BEEF-vdW predicts that BaCuZnGe2 (I-4m2, no. 119) has a density of states within about 0.2 eV of the Fermi energy of 0.329 states/eV per atom.
AM05 gives FeW3 (Fm-3m) a density of states within about 0.2 eV of the Fermi energy of 0.630 states/eV per atom, an average electron speed at the Fermi level of 3.091 10⁵ m/s, a near-E_F spin polarization of 21.59 % and a highest spin moment of any atom of 1.956 Bohr magnetons.
r2SCAN meta-GGA gives AgCu2In5 (Cm, no. 8) (-2.4% (001) biaxial strain) (remark: doubtful: the k-mesh, or the interpolation on it, may be too coarse) a density of states within about 0.2 eV of the Fermi energy of 0.324 states/eV per atom.
MN15-L predicts that CsRuO3 (R-3m, no. 166) has a density of states within about 0.2 eV of the Fermi energy of 0.470 states/eV per atom.